First-principles data

With LAK on r2SCAN geometries, we obtain for a Zn atom (bonded to 4 O; 3.85 Å from the defect) at an O vacancy holding two H (charge +2; as one H on metal and a hydroxyl; the missing O was bonded to 3 Ga; nearest metals Ga at 1.9 Å, Ga at 2.0 Å, Ga at 2.1 Å, Zn at 3.0 Å and Ga at 3.1 Å) in amorphous Ga-Zn oxide (Ga:Zn = 5:1) (remark: such values missed their lab check; a learned potential made the glass; the sign means little, as η is near 1) a ⁶⁷Zn quadrupole coupling constant (C_Q) of -22.2 MHz.

With rev-vdW-DF2, we obtain for the reaction RuCl4* → RuCl3* + Cl* on Al-terminated RuAl(100) precovered with 16.7 H per nm² (1.07 nm² cell) (remark: this method missed its lab check on clean surfaces' barriers; the layer rearranges into a higher form than its reference, and a lower one may exist) a ΔETS relative to the clean surface (gas-phase reference for both) of -0.05 eV.

Calculations on the etch step (*Ge)(*Si)GeF2 + F2(g) → (*Ge)GeF3 + *SiF (F2 breaking the Ge-Si back bond; once the site has reacted with 1 F2) on Si0.5Ge0.5(100)-(2×1), with one F on each dimer atom (at the Ge that starts bonded to F at 1.72, F at 1.78, Si at 2.40 and Ge at 2.43 Å, whose 2.40 Å bond breaks, 1.22 nm² cell) with r2SCAN+rVV10 (remark: its k-points omit Γ, so the gap may be too wide; one random arrangement of the alloy) yield a HOMO level of the slab before the etch step (E_vac = 0) of -7.05 eV and an E_LUMO − E_vac of the slab before reaction of -5.56 eV.

Calculations on the reaction Al(CH3CH(CH2)CH3)(dmap)* → Al(dmap)* + CH3CH(CH2)CH3* on Al/Cu-terminated θ-CuAl2(101) (dmap: 1-dimethylamino-2-propoxide) with RPBE//rev-vdW-DF2 (remark: this method puts whole depositions too far uphill) yield a reaction energy for separately adsorbed reactants and products of -0.01 eV.

With rev-vdW-DF2, we obtain for diffusion of subsurface O toward the Ni/Si-terminated NiSi(010) surface (cell axes b < a < c, 1.7 O per nm², starting at the favoured site 2.15–4.3 Å deep and ending at the favoured site ≤ 2.15 Å deep) (remark: not checked against measurements; metastable, as a structure with a displaced host atom lies lower; rough, as the saddle is mainly a motion of other atoms; the saddle leads to a state with a displaced host atom) a zero-point energy (ZPE) contribution to the activation barrier of -0.02 eV and a preexponential factor A at 300 °C of 5.9e+12 s⁻¹.

Calculations on a foreign Ag atom on the (111) crystal face of iridium (Ir) in Fm-3m (silver adatom in a threefold fcc hollow of the terrace, coverage of one atom per 8.1 Å of step, on unreconstructed vicinal (332) with terraces of width 12.5 Å and close-packed B steps exposing triangular microfacets) with PBEsol (remark: converged only to about 0.04 eV) yield a work function change relative to the clean surface of -0.62 eV.

Calculations on Sn_S in ordered GeSe0.75S0.25 in P-1 (ordered alloy) with r2SCAN+rVV10 (remark: a lower state may be missing) yield an unpaired-electron count n_unp at a net charge of -1 of 1, an unpaired-electron count n_unp at a net charge of -2 of 0.0 and a μ_Sn in the PAW sphere at defect charge state q = -1 of 0.18 μB.

Calculations on the reaction SiH2I2* → SiH2I* + I* on Si-terminated TaSi2(10-12) precovered with 7.9 Br per nm² (1.53 nm² cell) with r2SCAN+rVV10//rev-vdW-DF2 (remark: not checked against measurements; the surface itself rearranges; an adsorbed state may be short-lived; it may split as it lands; the layer rearranges into a higher form than its reference, and a lower one may exist; the layer has a lower arrangement that the search missed; may include a further rebuilding of the surface) yield a reaction energy for separately adsorbed reactants and products of 0.67 eV.